DFT results

Crystal & Symmetry & Functional & Average Zr-site bond length (4 nearest neighbors) [angstrom] \\
\hline
Sn2ZrGeS4Se4 & C2 & r2SCAN & 2.486 \\